LaSeS (space group P21/c) was studied in r²SCAN, where its crystallographic density D_x equals 5.62 g/cm^3, its E_compound − E_competing phases equals -15 meV atom⁻¹ and its cohesive energy per atom equals 5.23 eV atom⁻¹.

Mn as a dilute alloying solute in Zr15MnSi16 (space group C2) was studied in LDA (remark: with the Mn on Si), where its solution energy E_sol of the solute equals 0.96 eV, its dopant ΔH_sol at saturation equals 1.03 eV, its solute misfit volume ΔV equals 1.0 Å3 and its solute-vacancy binding energy equals -0.43 eV.

LaMn4Si2 (space group Cmmm) was studied in GGA-PBEsol, where its crystallographic density D_x equals 6.86 g/cm^3, its E_compound − E_competing phases equals -14 meV atom⁻¹ and its D(E_F) equals 0.67 per eV per atom.

A (111) slab of GdRu2B2 (space group Fddd) (slab: large) was studied in r²SCAN, where its E_ads(H) from r2SCAN equals -0.98 eV, its r2SCAN E_ad(CO) equals -2.725 eV and its r²SCAN adsorption energy difference ΔE_H − ΔE_CO equals 1.74 eV.